DFT results

gaseous WHCl2 (name: dichlorohydridotungsten) was studied in binary-encounter-Bethe (BEB) theory on Hartree-Fock orbitals with an ωB97M-V threshold (remark: not checked against measurements; Hartree-Fock's electronic state may differ from DFT's), where its 70 eV total electron ionisation (EI) cross-section equals 11.2 Å², its 100 eV total electron ionisation (EI) cross-section equals 10.8 Å², its 200 eV total electron ionisation (EI) cross-section equals 8.45 Å², its 500 eV total electron ionisation (EI) cross-section equals 4.90 Å² and its 1000 eV total electron ionisation (EI) cross-section equals 2.95 Å². gaseous MoMeF2 (name: difluoro(methyl)molybdenum) was studied in binary-encounter-Bethe (BEB) theory on Hartree-Fock orbitals with an ωB97M-V threshold (remark: not checked against measurements; Hartree-Fock's electronic state may differ from DFT's), where its 70 eV total electron ionisation (EI) cross-section equals 8.79 Å², its 100 eV total electron ionisation (EI) cross-section equals 8.99 Å², its 200 eV total electron ionisation (EI) cross-section equals 7.72 Å², its 500 eV total electron ionisation (EI) cross-section equals 4.85 Å² and its 1000 eV total electron ionisation (EI) cross-section equals 3.03 Å². Within binary-encounter-Bethe (BEB) theory on Hartree-Fock orbitals with an ωB97M-V threshold, gaseous WS2 (name: tungsten disulfide) (remark: not checked against measurements; Hartree-Fock's electronic state may differ from DFT's; a ground state's spin is unsure) is found to have a 70 eV total electron ionisation (EI) cross-section of 12.3 Å², a 100 eV total electron ionisation (EI) cross-section of 11.5 Å², a 200 eV total electron ionisation (EI) cross-section of 8.66 Å², a 500 eV total electron ionisation (EI) cross-section of 4.90 Å² and a 1000 eV total electron ionisation (EI) cross-section of 2.93 Å². gaseous Ga(iPr)3 (name: triisopropylgallium) was studied in binary-encounter-Bethe (BEB) theory on Hartree-Fock orbitals with an ωB97M-V threshold (remark: not checked against measurements), where its 70 eV total electron ionisation (EI) cross-section equals 27.9 Å², its 100 eV total electron ionisation (EI) cross-section equals 27.2 Å², its 200 eV total electron ionisation (EI) cross-section equals 21.6 Å², its 500 eV total electron ionisation (EI) cross-section equals 12.7 Å² and its 1000 eV total electron ionisation (EI) cross-section equals 7.79 Å². gaseous Sb2 (name: diantimony) was studied in binary-encounter-Bethe (BEB) theory on Hartree-Fock orbitals with an ωB97M-V threshold (remark: not checked against measurements), where its 70 eV total electron ionisation (EI) cross-section equals 10.5 Å², its 100 eV total electron ionisation (EI) cross-section equals 9.17 Å², its 200 eV total electron ionisation (EI) cross-section equals 6.29 Å², its 500 eV total electron ionisation (EI) cross-section equals 3.30 Å² and its 1000 eV total electron ionisation (EI) cross-section equals 1.91 Å². gaseous FeS (name: iron monosulfide) was studied in binary-encounter-Bethe (BEB) theory on Hartree-Fock orbitals with an ωB97M-V threshold (remark: not checked against measurements; Hartree-Fock's electronic state may differ from DFT's), where its 70 eV total electron ionisation (EI) cross-section equals 6.84 Å², its 100 eV total electron ionisation (EI) cross-section equals 6.51 Å², its 200 eV total electron ionisation (EI) cross-section equals 5.16 Å², its 500 eV total electron ionisation (EI) cross-section equals 3.13 Å² and its 1000 eV total electron ionisation (EI) cross-section equals 1.95 Å². gaseous ZrCp(NH2)3 (name: triamido(cyclopentadienyl)zirconium) was studied in binary-encounter-Bethe (BEB) theory on Hartree-Fock orbitals with an ωB97M-V threshold (remark: not checked against measurements; Hartree-Fock's electronic state may differ from DFT's), where its 70 eV total electron ionisation (EI) cross-section equals 22.7 Å², its 100 eV total electron ionisation (EI) cross-section equals 22.2 Å², its 200 eV total electron ionisation (EI) cross-section equals 17.8 Å², its 500 eV total electron ionisation (EI) cross-section equals 10.5 Å² and its 1000 eV total electron ionisation (EI) cross-section equals 6.37 Å². Within binary-encounter-Bethe (BEB) theory on Hartree-Fock orbitals with an ωB97M-V threshold, gaseous GeMe3Et (name: ethyltrimethylgermane) (remark: not checked against measurements) is found to have a 70 eV total electron ionisation (EI) cross-section of 17.9 Å², a 100 eV total electron ionisation (EI) cross-section of 17.2 Å², a 200 eV total electron ionisation (EI) cross-section of 13.4 Å², a 500 eV total electron ionisation (EI) cross-section of 7.71 Å² and a 1000 eV total electron ionisation (EI) cross-section of 4.64 Å². gaseous SnH2(AsH3) (name: (arsine)dihydridotin) was studied in binary-encounter-Bethe (BEB) theory on Hartree-Fock orbitals with an ωB97M-V threshold (remark: not checked against measurements), where its 70 eV total electron ionisation (EI) cross-section equals 10.6 Å², its 100 eV total electron ionisation (EI) cross-section equals 9.54 Å², its 200 eV total electron ionisation (EI) cross-section equals 6.80 Å², its 500 eV total electron ionisation (EI) cross-section equals 3.68 Å² and its 1000 eV total electron ionisation (EI) cross-section equals 2.16 Å². gaseous TiF2Cl (name: chlorodifluorotitanium) was studied in binary-encounter-Bethe (BEB) theory on Hartree-Fock orbitals with an ωB97M-V threshold (remark: not checked against measurements; Hartree-Fock's electronic state may differ from DFT's; may be too high, from the shift of the highest orbital), where its 70 eV total electron ionisation (EI) cross-section equals 8.63 Å², its 100 eV total electron ionisation (EI) cross-section equals 8.66 Å², its 200 eV total electron ionisation (EI) cross-section equals 7.29 Å², its 500 eV total electron ionisation (EI) cross-section equals 4.54 Å² and its 1000 eV total electron ionisation (EI) cross-section equals 2.82 Å². Within binary-encounter-Bethe (BEB) theory on Hartree-Fock orbitals with an ωB97M-V threshold, gaseous MoMeCl5 (name: pentachloro(methyl)molybdenum) (remark: not checked against measurements; Hartree-Fock's electronic state may differ from DFT's) is found to have a 70 eV total electron ionisation (EI) cross-section of 21.7 Å², a 100 eV total electron ionisation (EI) cross-section of 21.1 Å², a 200 eV total electron ionisation (EI) cross-section of 16.6 Å², a 500 eV total electron ionisation (EI) cross-section of 9.63 Å² and a 1000 eV total electron ionisation (EI) cross-section of 5.81 Å². gaseous MoCl3 (name: molybdenum trichloride) was studied in binary-encounter-Bethe (BEB) theory on Hartree-Fock orbitals with an ωB97M-V threshold (remark: not checked against measurements; Hartree-Fock's electronic state may differ from DFT's), where its 70 eV total electron ionisation (EI) cross-section equals 13.3 Å², its 100 eV total electron ionisation (EI) cross-section equals 12.9 Å², its 200 eV total electron ionisation (EI) cross-section equals 10.1 Å², its 500 eV total electron ionisation (EI) cross-section equals 5.91 Å² and its 1000 eV total electron ionisation (EI) cross-section equals 3.57 Å².